{"formula": "Pb(001) coating on B-ended TiB2(0001)", "xc": "r2SCAN+rVV10", "separation work [J m-2]": 2.12, "work of adhesion (capped at twice the metal surface energy) [J m-2]": 0.93, "equilibrium contact angle [°]": 0, "equilibrium interfacial distance d0 [angstrom]": 2.29}
{"formula": "TmIn3(111) [Pm-3m]/ZrSe2(0001) [P-3m1] interface", "xc": "r2SCAN+rVV10 with HSE06 band edges", "remark": "this method failed a lab check: a barrier's change between two metals on one substrate; 4f levels left out", "n-type SBH [eV]": 0.17, "p-type SBH [eV]": 0.68}
{"formula": "amorphous Hf0.8Zr0.2O1.71N0.19 deposited on GaN", "xc": "DFT (r2SCAN)", "remark": "a learned potential made the glass", "dielectric film density [g cm⁻³]": 8.223, "optical permittivity of the dielectric": 4.408}
{"formula": "film of crystalline Pt on amorphous Al2O3, with 2 interfacial O atoms per nm²", "xc": "DFT (r2SCAN)", "remark": "a learned potential made the glass; this method failed its lab check", "effective work function [eV]": 6.118}
{"formula": "2D heterostructure ZrSeS/MoTe2", "xc": "r2SCAN+rVV10 with HSE06 band edges", "CBO (top layer − the bottom layer) [eV]": -1.015}
{"formula": "ScRh3(110) [Pm-3m]/Mg2Si(111) [Fm-3m] interface", "xc": "r2SCAN+rVV10 with HSE06 band edges", "remark": "this method failed a lab check: a barrier's change between two metals on one substrate", "n-type SBH [eV]": 0.19, "p-type SBH [eV]": 0.35}
{"formula": "LaOS(201) [Cmce] on top of MgF2(100) [P42/mnm]", "xc": "r2SCAN+rVV10 with HSE06 band edges", "VBO (film − the substrate) [eV]": 5.29, "CBO (film − the substrate) [eV]": -1.83}
{"formula": "Hg0.1875Mg0.8125Se0.1875Te0.8125/CdTe on CdTe(001)", "xc": "HSE06 + spin-orbit coupling", "CBO (second layer − the first layer) [eV]": -0.230, "VBO (first layer − the second layer) [eV]": -0.401, "calculated band gap Eg of the first layer [eV]": 1.898, "calculated band gap Eg of the second layer [eV]": 1.266}
{"formula": "InP(001) with a HfRh3 overlayer", "xc": "r2SCAN with HSE06 band edges", "remark": "this method failed its lab check", "n-type SBH [eV]": 0.46, "p-type SBH [eV]": 0.88}
{"formula": "VNi3(112) [I4/mmm]/ScAlCO(10-11) [R-3m] interface", "xc": "r2SCAN+rVV10", "shortest distance across the interface [angstrom]": 1.95, "interfacial dipole [eV]": 2.42}
{"formula": "AlP(110) [F-43m] on top of Ta2O5(100) [C2/c]", "xc": "r2SCAN+rVV10 with HSE06 band edges", "VBO (film − the substrate) [eV]": 2.30, "CBO (film − the substrate) [eV]": -0.12}
{"formula": "InGaAs2(112) [P-4m2] [zincblende (110)] on top of InGaP2(100) [P-4m2] [zincblende (110)], lattice match 3", "xc": "r2SCAN+rVV10", "remark": "not checked against measurements", "VBO (film − the substrate) [eV]": 0.43, "CBO (film − the substrate) [eV]": -0.71}
{"formula": "TiSe on GaN(10-10)", "xc": "DFT (r2SCAN)", "specific interfacial energy [J m-2]": 0.11}
{"formula": "P63/m Ti3Se4(11-20) on P63mc InN(10-10)", "xc": "r2SCAN+rVV10", "shortest distance across the interface [angstrom]": 1.83, "interfacial dipole [eV]": 0.11}
{"formula": "monolayer SnSe2/Ru(10-11)", "xc": "r2SCAN+rVV10 with HSE06 band edges", "remark": "the sheet didn't stay whole; this method failed a lab check: a barrier's change between two contacts, against spectra", "n-type SBH [eV]": 0.351, "p-type SBH [eV]": 1.084}
{"formula": "film of largely disordered Sc3Ir on amorphous Al2O3, with 2 interfacial O atoms per nm²", "xc": "r2SCAN with HSE06 band edges", "remark": "a learned potential made the glass; doubtful", "p-type SBH [eV]": 4.891}